Computed values

With r2SCAN+rVV10//rev-vdW-DF2, we obtain for the surface reaction CCH₂CH₂CCCH₂CHC(ads) + O(ads) → CCH₂CH₂CCCHCHC(ads) + OH(ads) on Ru(0001) (remark: the same calculation in rev-vdW-DF2 missed its lab check) an energy barrier measured from the isolated adsorbed reactants of 1.74 eV.

With RPBE//rev-vdW-DF2, we obtain for the reaction WOF4* + H* → WOF3* + HF* on Si-terminated tetragonal WSi2(112) an energy barrier measured from the isolated adsorbed reactants of 1.77 eV.

With optB88-vdW//rev-vdW-DF2, we obtain for the reaction CH3N(CH2)CHCN(CH3)CH3* + O* → CH3N(CH)CHCN(CH3)CH3* + OH* on Co(0001) (remark: the same calculation in rev-vdW-DF2 missed its lab check) an energy barrier measured from the isolated adsorbed reactants of 1.30 eV.

Calculations on the surface reaction CH₂CHCHCH₂(ads) + O(ads) → CH₂CHCCH₂(ads) + OH(ads) on Rh(211) with rev-vdW-DF2 (remark: this method missed its lab check) yield an energy barrier measured from the isolated adsorbed reactants of 1.68 eV.